Calculated properties

According to RPBE, the (100) surface of WMoSi4 [C2/m] (4.1 Å film) (remark: doubtful: it includes the strain energy of another functional's geometry) has a surface energy σ of 2.17 J/m^2.